Simulation summary

barium telluride (BaTe6) (space group P2_1/m) / r2SCAN+rVV10 / electrons per atom (filled shells, Ba 5p) 6.0 / band centre from the Fermi level (filled shells, Ba 5p) -13.51 eV / electrons per atom (filled shells, Te 5s) 1.9 / band centre from the Fermi level (filled shells, Te 5s) -11.09 eV / electrons per atom (filled shells, Te 5p) 4.3 / band centre from the Fermi level (filled shells, Te 5p) -2.70 eV
MgPd5Cu4 (space group P4/mmm) / DFT (r2SCAN) / electrons per atom (filled shells, Pd 4d) 9.5 / band centre from the Fermi level (filled shells, Pd 4d) -2.65 eV / electrons per atom (filled shells, Cu 3d) 9.8 / band centre from the Fermi level (filled shells, Cu 3d) -2.00 eV
gadolinium vanadium oxide (GdVO3) (space group Pnma) / r2SCAN+U / electrons per atom (filled shells, O 2p) 5.0 / band centre from the valence band top (filled shells, O 2p) -4.38 eV
cesium magnesium zinc phosphide (CsMgZn3P3) (space group Pmm2) / DFT (r2SCAN) / electrons per atom (filled shells, Cs 5p) 6.0 / band centre from the valence band top (filled shells, Cs 5p) -8.84 eV / electrons per atom (filled shells, Zn 3d) 10 / band centre from the valence band top (filled shells, Zn 3d) -7.10 eV / electrons per atom (filled shells, P 3p) 4.8 / band centre from the valence band top (filled shells, P 3p) -2.36 eV
yttrium uranium fluoride (YUF6) (space group Fm-3m) / r2SCAN+U / electrons per atom (filled shells, F 2p) 5.5 / band centre from the valence band top (filled shells, F 2p) -6.79 eV
SrCaAu2Bi2 intermetallic (space group P-3m1) / r2SCAN+rVV10 / electrons per atom (filled shells, Au 5d) 9.8 / band centre from the Fermi level (filled shells, Au 5d) -5.05 eV / electrons per atom (filled shells, Bi 6s) 1.8 / band centre from the Fermi level (filled shells, Bi 6s) -11.63 eV / electrons per atom (filled shells, Bi 6p) 4.3 / band centre from the Fermi level (filled shells, Bi 6p) -2.98 eV
C15H14BrNO2 (space group P-1) / r2SCAN+rVV10 / electrons per atom (filled shells, C 2p) 2.8 / band centre from the valence band top (filled shells, C 2p) -5.20 eV / electrons per atom (filled shells, H 1s) 0.7 / band centre from the valence band top (filled shells, H 1s) -6.04 eV / electrons per atom (filled shells, O 2p) 4.4 / band centre from the valence band top (filled shells, O 2p) -4.17 eV
Ag2MnV2Te6 (space group C2/m) / r2SCAN+rVV10 / electrons per atom (filled shells, Ag 4d) 9.9 / band centre from the Fermi level (filled shells, Ag 4d) -4.22 eV / electrons per atom (filled shells, Mn 3d) 5.5 / band centre from the Fermi level (filled shells, Mn 3d) -3.44 eV / electrons per atom (filled shells, V 3d) 3.8 / band centre from the Fermi level (filled shells, V 3d) -1.38 eV
C10H12AgN7O3 (space group P-1) / r2SCAN+rVV10 / electrons per atom (filled shells, Ag 4d) 9.8 / band centre from the valence band top (filled shells, Ag 4d) -2.18 eV / electrons per atom (filled shells, C 2p) 2.5 / band centre from the valence band top (filled shells, C 2p) -5.82 eV / electrons per atom (filled shells, O 2p) 4.5 / band centre from the valence band top (filled shells, O 2p) -3.86 eV
C12H9NO4 (space group P-1) / r2SCAN+rVV10 / electrons per atom (filled shells, N 2p) 3.6 / band centre from the valence band top (filled shells, N 2p) -5.67 eV
GeTa3S6 (space group P6_3/mcm) / DFT (r2SCAN) / electrons per atom (filled shells, Ge 4s) 1.9 / band centre from the Fermi level (filled shells, Ge 4s) -7.00 eV / electrons per atom (filled shells, Ge 4p) 1.8 / electrons per atom (filled shells, Ta 5d) 4.0 / electrons per atom (filled shells, S 3p) 4.4 / band centre from the Fermi level (filled shells, S 3p) -3.95 eV
GaSF (space group Pnnm) / r2SCAN+rVV10 / electrons per atom (filled shells, F 2p) 5.6 / band centre from the valence band top (filled shells, F 2p) -2.99 eV
BaNiCuZn intermetallic (space group R3m) / DFT (r2SCAN) / electrons per atom (filled shells, Ba 5p) 6.0 / band centre from the Fermi level (filled shells, Ba 5p) -13.99 eV / electrons per atom (filled shells, Ni 3d) 9.1 / band centre from the Fermi level (filled shells, Ni 3d) -1.44 eV / electrons per atom (filled shells, Cu 3d) 9.8 / band centre from the Fermi level (filled shells, Cu 3d) -3.14 eV
Zr5CuPb3 intermetallic (space group P6_3/mcm) / DFT (r2SCAN) / electrons per atom (filled shells, Zr 4d) 3.1 / band centre from the Fermi level (filled shells, Zr 4d) -1.58 eV / electrons per atom (filled shells, Cu 3d) 9.6 / band centre from the Fermi level (filled shells, Cu 3d) -3.35 eV / electrons per atom (filled shells, Pb 6s) 1.4 / band centre from the Fermi level (filled shells, Pb 6s) -9.15 eV
PdCu2Ga3 intermetallic (space group Pmc2_1) / DFT (r2SCAN) / electrons per atom (filled shells, Ga 4p) 2.2 / band centre from the Fermi level (filled shells, Ga 4p) -4.15 eV
NiCoP4O12 (space group C2/c) / r2SCAN+U / electrons per atom (filled shells, Ni 3d) 8.2 / band centre from the valence band top (filled shells, Ni 3d) -2.48 eV / electrons per atom (filled shells, Co 3d) 7.1 / band centre from the valence band top (filled shells, Co 3d) -2.09 eV / electrons per atom (filled shells, P 3p) 1.1 / band centre from the valence band top (filled shells, P 3p) -6.48 eV
manganese iron gallium carbide (Mn2Fe4Ga2C) (space group P4/mmm) / DFT (r2SCAN) / electrons per atom (filled shells, Ga 4p) 2.7 / band centre from the Fermi level (filled shells, Ga 4p) -3.83 eV / electrons per atom (filled shells, C 2p) 3.5 / band centre from the Fermi level (filled shells, C 2p) -5.24 eV
L21 ScAg2In / DFT (r2SCAN) / electrons per atom (filled shells, Sc 3d) 1.9 / band centre from the Fermi level (filled shells, Sc 3d) -1.93 eV / electrons per atom (filled shells, Ag 4d) 9.7 / band centre from the Fermi level (filled shells, Ag 4d) -5.40 eV / electrons per atom (filled shells, In 5s) 1.3 / band centre from the Fermi level (filled shells, In 5s) -6.27 eV
Ba3Pt4Sb4 (space group Immm) / r2SCAN+rVV10 / electrons per atom (filled shells, Sb 5p) 3.8 / band centre from the Fermi level (filled shells, Sb 5p) -3.20 eV
BaCd2(AsO4)2 (space group R-3) / DFT (r2SCAN) / electrons per atom (filled shells, Ba 5p) 6.0 / band centre from the valence band top (filled shells, Ba 5p) -10.24 eV / electrons per atom (filled shells, Cd 4d) 9.9 / band centre from the valence band top (filled shells, Cd 4d) -6.37 eV / electrons per atom (filled shells, As 4s) 0.5 / band centre from the valence band top (filled shells, As 4s) -8.19 eV
Y2GeSi2 (space group Immm) / DFT (r2SCAN) / electrons per atom (filled shells, Y 4d) 2.2 / band centre from the Fermi level (filled shells, Y 4d) -2.41 eV / electrons per atom (filled shells, Ge 4s) 1.4 / band centre from the Fermi level (filled shells, Ge 4s) -8.30 eV / electrons per atom (filled shells, Ge 4p) 2.7 / band centre from the Fermi level (filled shells, Ge 4p) -3.29 eV
Nd2NiMnO6 double perovskite / r2SCAN+U / electrons per atom (filled shells, O 2p) 5.0 / band centre from the valence band top (filled shells, O 2p) -2.68 eV
manganese nickel gold nitride (Mn2NiAuN) (space group P4/mmm) / DFT (r2SCAN) / electrons per atom (filled shells, N 2p) 4.4 / band centre from the Fermi level (filled shells, N 2p) -6.00 eV
Cs4K2SbAs (space group P-6m2) / r2SCAN+rVV10 / electrons per atom (filled shells, Cs 5p) 6.0 / band centre from the valence band top (filled shells, Cs 5p) -9.89 eV / electrons per atom (filled shells, K 3p) 6.0 / band centre from the valence band top (filled shells, K 3p) -14.94 eV / electrons per atom (filled shells, Sb 5s) 1.8 / band centre from the valence band top (filled shells, Sb 5s) -7.24 eV